Calculated properties

Within DFT-PBEsol, quartz (SiO2) (P3121, No. 152) is found to have a unit cell dimension a of 4.958 angstrom, a unit-cell edge length c of 5.453 angstrom, a density of 2.578 g/cc, an average nearest-neighbor distance of 1.621 angstrom and an avg. distance from Si to its 4 NNs of 1.623 angstrom. In the lab, SiO2 (P3121) shows a = 4.9, c = 5.39 Å (α quartz, 298 K) and a density of 2.65 g/cm³ (α-quartz (low quartz)).
Within MACE-MPA-0 (machine-learned potential), Sn2Pb3SeSTe3 (C2, No. 5) is found to have an atomic volume of 31.9 Å^3/atom.
Sn2CuAu(11-20) surface (P-3m1, No. 164) (slab thickness = 4.3 Å) was studied in DFT-PBE, where its average nearest-neighbor distance equals 2.644 angstrom, its slab thickness between the outermost nuclei equals 2.459 angstrom and its shortest nearest-neighbor distance equals 2.634 angstrom.
A nanosheet of BN (P-6m2, No. 187) (4 ML) was studied in optB88-vdW (remark: doubtful), where its E_vac − E_VBM equals 6.05 eV.
Ga3Al2As5 (P1) was studied in hybrid DFT (HSE06), where its calculated largest energy gap near the Fermi level equals 1.651 eV and its calculated HOMO-LUMO energy gap ΔE_HL equals 1.651 eV. Measurements on Al0.40Ga0.60As (alloy, F-43m) find a band gap of 1.92 eV (film, 296 K, band-edge photoluminescence peak energy, composition by AES).
Within PBEsol+D3(BJ), a nanosheet of HgCdBr4 (C2/m, No. 12) (2 ML) (remark: doubtful) is found to have a hole conductivity effective mass (directional harmonic mean) of 0.908 mₑ.
Within HSEsol, Zn3SSe2 (P63mc, No. 186) is found to have a calculated smallest direct gap of 2.314 eV.
PtSeTe (P3m1, No. 156) was studied in PET-OMAD-S (machine-learned potential), where its ΔE_f equals -0.39 eV atom⁻¹.
Within DFT-PBEsol, a neutral Al vacancy (site 3 of 4) in Ta3Al5 (Pmmm) (32-atom cell) is found to have a DOS within ~0.4 eV of E_F of 0.498 states/eV per atom.
Within WC, WNiPb2O6 (Fm-3m, No. 225) is found to have a largest atomic spin magnetic moment of 1.601 μ_B.
Within PBE0@PBE, HfSiO4(010) surface (Cmmm, No. 65) (slab thickness = 13.1 Å) is found to have a calculated bandgap of 4.26 eV. In experiments on bulk HfSiO4 (amorphous), the band gap is 6.0 eV.
A nanosheet of HfSSe (P3m1, No. 156) (3 ML) was studied in DFT (LDA) (remark: doubtful), where its electron affinity χ equals 5.62 eV.